Within PBEsol, Lu2Cu2SrPbSe6 (space group #38) is found to have a shear modulus (Hill average) of 16.23 GPa, a Young's modulus (Hill average) of 44.42 GPa, a highest zone-centre vibration of the computed cell of 189.1 cm⁻¹, an energy of mixing from LuCuPbSe3 and LuCuSrSe3 in the Cmcm structure of -0.457 meV/atom, a Poisson's ratio (Hill average) of 0.368 and a longitudinal speed of sound in a polycrystal of 3.204 km/s.
Nb6PtAl (space group #200) was studied in PET-OMat-S (machine-learned potential), where its shear modulus (Hill average) equals 60.59 GPa, its Young's modulus (Hill average) equals 161.5 GPa, its elastic constant C11 equals 273.6 GPa, its elastic constant C12 equals 104.9 GPa, its elastic constant C44 equals 48.43 GPa and its highest zone-centre vibration of the computed cell equals 281.1 cm⁻¹.
Within rigid-ion Morse (force field), Ca2MgO3 (space group P-3m1) is found to have a shear modulus (Hill average) of 63.54 GPa, a Young's modulus (Hill average) of 164.0 GPa, an elastic constant C11 of 193.5 GPa, an elastic constant C12 of 96.61 GPa, an elastic constant C13 of 93.13 GPa and an elastic constant C33 of 223.0 GPa.
Within SevenNet-0 (machine-learned potential), Cd4HgO5 (space group #87) is found to have a shear modulus (Hill average) of 37.01 GPa, a Young's modulus (Hill average) of 101.3 GPa, an elastic constant C11 of 170.5 GPa, an elastic constant C12 of 102.8 GPa, an elastic constant C13 of 108.8 GPa and an elastic constant C33 of 173.6 GPa.
Within MACE-MPA-0 (machine-learned potential), Pt3Ni2Au (space group #123) is found to have a shear modulus (Hill average) of 60.07 GPa, a Young's modulus (Hill average) of 164.3 GPa, an elastic constant C11 of 319.1 GPa, an elastic constant C12 of 133.7 GPa, an elastic constant C13 of 177.5 GPa and an elastic constant C33 of 250.2 GPa.
Zr2V3Ir (space group #194) was studied in PET-OMAD-S (machine-learned potential), where its shear modulus (Hill average) equals 33.41 GPa, its Young's modulus (Hill average) equals 93.59 GPa, its elastic constant C11 equals 188.9 GPa, its elastic constant C12 equals 142.9 GPa, its elastic constant C13 equals 129.5 GPa and its elastic constant C33 equals 234.7 GPa.
Within PBEsol, Al4NPAs2 (space group #121) is found to have a shear modulus (Hill average) of 49.90 GPa, a Young's modulus (Hill average) of 127.7 GPa, an elastic constant C11 of 143.2 GPa, an elastic constant C12 of 74.29 GPa, an elastic constant C13 of 75.16 GPa and an elastic constant C33 of 133.8 GPa.
Within PET-MAD-S 1.6 (machine-learned potential), Hf5TiNbN7 (space group R3m) is found to have a shear modulus (Hill average) of 126.2 GPa, a Young's modulus (Hill average) of 320.1 GPa, an elastic constant C11 of 385.9 GPa, an elastic constant C12 of 125.7 GPa, an elastic constant C13 of 175.2 GPa and an elastic constant C33 of 350.9 GPa.